Compound & Space group & Case & Method & Product ρλ of resistivity and mean free path (constant mean free path, from the conductivity's mean over directions) [×10⁻¹⁶ Ω m²] \\
\hline
monoclinic barium iridium silicide BaIr2Si2 & P2_1/c & r²SCAN geometry, b < c < a setting & PBEsol & 34.3 \\